formula  space group  system  theory  remark  result
MnAu2Al  Fm-3m  (110) surface, 6.7 Å film  PBEsol  -  density of states N(E) averaged over approximately E$_F$ ± 0.2 eV 0.444 states/eV per atom; spin polarisation of the electronic states near the Fermi level -14.89 %; largest local spin magnetic moment μ$_{spin}$ 3.880 μ_B
silicon monoarsenide  -  2D form  PET-OMAD-S (machine-learned potential)  -  enthalpy of formation -0.06 eV atom⁻¹
Ge1 Ni1 Pd1 Si1  Pmm2  -  MACE-MPA-0 (machine-learned potential)  -  G$_{Hill}$ 41.89 GPa; E$_{Hill}$ 113.3 GPa; C$_{11}$ 144.7 GPa; C$_{12}$ 121.0 GPa; C$_{13}$ 93.88 GPa; C$_{33}$ 270.8 GPa
BiSbSe3  Cc  (010) surface, 7.5 Å film  PBEsol  -  electron affinity χ 4.13 eV
rhombohedral Th$_2$Co$_{17}$  -  point defect V$_{\mathrm{Co}}^{0}$ (site 3 of 4), 38 atoms/cell  r²SCAN  -  density of states N(E) averaged over approximately E$_F$ ± 0.4 eV 0.966 states/eV per atom; spin polarisation of the electronic states near the Fermi level -67.22 %; net spin magnetisation per cell 52.06 μ_B; largest local spin magnetic moment μ$_{spin}$ 1.945 μ_B
Mn-Zn compound MnZn  Pm$\bar{3}$m  (110) slab, 6.2-Å-thick slab  LDA  doubtful: it includes the strain energy of another functional's geometry  surface energy per unit area 1.99 J m-2
scandium copper silicide ScCuSi  -  film, in (10$\bar{1}$0) orientation,, film thickness ~11 Å, plane indexed on the ordered lattice  PBEsol  -  electron work function 3.22 eV
HfTiO4  P21/m  (010) surface, 5.5 Å film  HSE06  -  calculated min. direct gap 5.332 eV
MoRu2Al  Fm-3m  Ta substituting for Mo, 1 in 8  PBEsol  -  lattice constant a 6.064 Å; average distance from the dopant site to its 8 nearest neighbors 2.633 Å; ΔV$_{atom}$/V$_{atom}$ 0.412 %
cadmium mercury zinc sulfide CdHgZnS$_3$  Imm2  -  PET-OMAD-S+D3(BJ) (machine-learned potential)  -  lowest q = 0 optical phonon frequency ν$_{opt}$ (minus sign if imaginary) 28.36 cm⁻¹
C2 Mo1 Si1  P6$_3$mc  point defect V$_{\mathrm{Si}}^{0}$, 32 atoms/cell  PBE  doubtful: the average over energy may be far from the value at the Fermi level itself, and can even change the other way  density of states N(E) averaged over approximately E$_F$ ± 0.4 eV 0.412 states/eV per atom
tantalum vanadium carbide Ta$_2$VC$_3$  Immm  (010) slab, 10.9-Å-thick slab  optB88-vdW  doubtful: it includes the strain energy of another functional's geometry  surface energy per unit area 1.67 J m-2